DFT results

ZrN (space group Fm-3m), in biaxial tension in (111), equal strains in the plane, free along its normal; r2SCAN (remark: past the first instability in r2SCAN); distance between the Zr-N neighbours that the load stretches most (at 12% biaxial strain) 2.424 Å; distance between the Zr-N neighbours that the load stretches most (at 14% biaxial strain) 2.447 Å; distance between the Zr-N neighbours that the load stretches most (at 16% biaxial strain) 2.468 Å; distance between the Zr-N neighbours that the load stretches most (at 17.2% biaxial strain) 2.479 Å; distance between the Zr-N neighbours that the load stretches most (at 18% biaxial strain) 2.485 Å; distance between the Zr-N neighbours that the load stretches most (at 19% biaxial strain) 2.488 Å